Computed values

Compound & Symmetry & System & Method & Result \\
\hline
YWN2 & Pnma & (112) surface & r2SCAN+rVV10 & surface energy 2.15 J/m2 \\
LuTa$_{3}$O$_{9}$ (lutetium tantalum oxide) & P2$_{1}$/m, monoclinic & (10$\bar{2}$) face & DFT-r2SCAN & surface energy 0.93 J/m2 \\
MgAl2S4 & Pnma & - & DFT-r2SCAN & electronic permittivity by r2SCAN 4.96 \\
YIr$_{3}$P (yttrium iridium phosphide) & I4mm, tetragonal & - & the Boltzmann equation for a metal (on r2SCAN's electron-phonon coupling, with PBEsol's spin-orbit correction) & mean free path of electrons at 300 K in r2SCAN, with any correction for spin-orbit coupling 4.5 nm; phonon-limited resistivity at 300 K in r2SCAN, with any correction for spin-orbit coupling 42.13 μΩ cm; resistivity at 300 K of a square wire 8 nm wide in r2SCAN, with any correction for spin-orbit coupling 45.9 μΩ cm; Drude lifetime of the electrons at 300 K 10.7 fs; ratio of the highest to the lowest resistivity by direction in r2SCAN, with any correction for spin-orbit coupling 2.14; phonon-limited resistivity at 300 K along the best direction in r2SCAN, with any correction for spin-orbit coupling 34.64 μΩ cm \\
Sr$_{3}$Nb$_{4}$O$_{12}$ (strontium niobium oxide) & Im$\bar{3}$m, cubic & (211) face & DFT-r2SCAN & surface energy 1.37 J/m2 \\
Li$_{3}$PdH$_{2}$ (lithium palladium hydride) & P$\bar{3}$m1, trigonal & - & DFT-r2SCAN & net magnetic moment 0.00 μB/atom \\
SrLaCuGaO$_{5}$ & Cc, monoclinic & - & r2SCAN+rVV10 & density 6.03 g/cm³; energy above competing phases 10 meV/atom; cohesive energy 5.60 eV/atom \\
AgZn2InS4 & I-42m & - & DFT-r2SCAN & density 4.56 g/cm³; energy above competing phases 18 meV/atom; cohesive energy 3.26 eV/atom \\